Zr at the Cu Σ3 (111)[1-10] symmetric tilt GB (fcc), X_Cu substitutional at the GB, distance to GB plane 2.1 Å, one X atom per 0.66 nm² by r²SCAN (remark: this method missed its lab check) → impurity segregation energy with respect to the substitutional position in bulk Cu (negative = attractive) 0.05 eV
Au at the coincidence interface of Cu(111) with β-Si3N4(0001), one solute atom per 0.50 nm², matched at 9:1 surface cells, rotated by 0°, Si3N4 strained by -0.3% and -0.3% by GGA-PBEsol (remark: not checked against measurements; an idealized interface, with no sites tried inside the Si3N4) → segregation energy at the preferred site with respect to the substitutional position in bulk Cu (negative = exothermic) -0.20 eV